First-principles data

Cu1 In1 Pt2 (P4/mmm, #123) / PET-OMat-S (machine-learned potential) / lowest zone-center optical phonon frequency (negative if imaginary) 90.00 cm-1